First-principles data

- hydroxylated monoclinic HfO2(-111), with 2.3 terminal OH and 2.3 bridging OH per nm², Ta atom (bonded to 5 F, and to 2 O of the surface) of intact adsorbed TaF5, coverage 0.76 per nm²: PBEsol ΔSCF on r2SCAN+rVV10 geometries (remark: its lab check passed, but had no case like this; partly dissociated, with a bond stretched by over 18%; its calibration, in a metal, may not carry over; a bond of the surface opens; less sure for a transition metal in a compound) Ta 4f7/2 binding energy (referenced to the vacuum level of the adsorbate-free surface, calibrated to one measured line) 32.15 eV
- clean (100) facet of the cubic polymorph of TaN (distorted structure), surface Ta atom (bonded to 5 N, and to Cl of the adsorbate; 0.6 Å below the adsorbate-free surface's top heavy atom) beside reacted SiCl2 (split into ClSi (on N and Ta) and Cl (on Ta)), adsorbed at an areal density of 0.65/nm²: r2SCAN ΔSCF on r2SCAN+rVV10 geometries (remark: its lab check passed, but had no case like this; the thin slab distorts; the surface is metastable, as it has a lower form; includes a rearrangement of the slab; the slab is probably too thin, so it may be 0.4 eV off; its calibration, in a metal, may not carry over; other products may be lower) Ta 4f7/2 binding energy (referenced to the Fermi level, calibrated to one measured line) 24.34 eV
- pristine tantalum (110) substrate, surface Ta atom (bonded to 10 Ta, and to F and S of the adsorbate; level with the adsorbate-free surface's top heavy atom; one of 2 alike) beside reacted SF6 (split into FS (on Ta) and 5 × F (on Ta)), adsorbed at an areal density of 0.81/nm²: PBEsol ΔSCF on r2SCAN+rVV10 geometries (remark: its lab check passed, but had no case like this; other products may be lower) Ta 4f7/2 binding energy (referenced to the Fermi level, calibrated to one measured line) 22.20 eV, tantalum 4f7/2 core-electron binding energy shift (ΔCEBE) from the same level in the substrate 0.63 eV
- hydroxylated alpha-phase Al<sub>2</sub>O<sub>3</sub> (0001) with 15.3 × 10¹⁴ bridging OH groups per cm², Ta atom (in Br5Ta; bonded to 5 Br, and to O of the surface) of reacted TaBr5 (turned into Br5HOTa (with OH from the slab, with no bond to the surface)), adsorbed at an areal density of 0.73/nm²: PBEsol ΔSCF on r2SCAN+rVV10 geometries (remark: its lab check passed, but had no case like this; its calibration, in a metal, may not carry over; other products may be lower; less sure, as electrons probably drifted into a level that the hole pulls down; less sure for a transition metal in a compound) Ta 4f7/2 binding energy (referenced to the vacuum level of the adsorbate-free surface, calibrated to one measured line) 30.02 eV